DFT results

Within mBEEF, Pt₅Al (110) in P4/mmm, #123 (5.9 Å film) is found to have an electron work function of 5.55 eV.
Sc₄SnBiN₂ (112̄0) in P6̄m2, #187 (5.0 Å film) was studied in LDA, where its electron work function equals 3.62 eV.
The (100) surface of TiCu2 in Cmcm (7.9 Å film) was studied in r²SCAN, where its electron work function equals 4.84 eV.
A two-dimensional crystal of ordered Hf₀.₅Zr₀.₅VS₄ in C2/m, #12 (1 layer) was studied in r²SCAN+D3(BJ), where its electron work function equals 6.24 eV.